DFT results

Q: What does MACE-MPA-0 (machine-learned potential) give for Al₄Pt₂V (R3̄m) (remark: not the ground state)?
A: The energy of formation is -0.8 eV per atom.

Task: estimate the DFT (r2SCAN) result for Ag₃V (P6₃/mmc).
Answer: energy of formation 0.2 eV per atom

Q: What does DFT (r2SCAN) give for Pd₉VTa₂ (P4/mmm)?
A: The energy of formation is -0.4 eV per atom.

Q: What does hybrid DFT (HSE06) give for Cd₂Au₂Ca₃Sb₄ (P3̄m1) (remark: doubtful: it includes the strain energy of another functional's geometry)?
A: The energy of formation is -0.7 eV per atom.

Task: estimate the DFT (r2SCAN) result for La₂S₂Te (Immm).
Answer: energy of formation -2.3 eV per atom

Task: estimate the r2SCAN+SOC result for W3Sn (Pm-3n).
Answer: energy of formation 0.4 eV per atom

Task: estimate the hybrid DFT (HSE06) result for Ni₃HfSi₄ (Pm) (remark: doubtful: it includes the strain energy of another functional's geometry).
Answer: energy of formation -0.4 eV per atom

Task: estimate the MS1 result for C₂H₆I₅SeTa (Cmc2₁) (remark: doubtful: it includes the strain energy of another functional's geometry).
Answer: energy of formation -0.3 eV per atom

Task: estimate the DFT (r2SCAN) result for Pt5AgSi (P4/mmm).
Answer: energy of formation -0.3 eV per atom

Task: estimate the PBEsol+D3 result for Ag₂BrI (P4/mmm).
Answer: energy of formation -0.5 eV per atom

Q: What does MS1 give for GaScHf₄N₂ (P6̄m2) (remark: doubtful: it includes the strain energy of another functional's geometry)?
A: The energy of formation is -1.0 eV per atom.

Task: estimate the PET-OMat-S (machine-learned potential) result for Ba2Na2Te2Se (C2/m).
Answer: energy of formation -1.4 eV per atom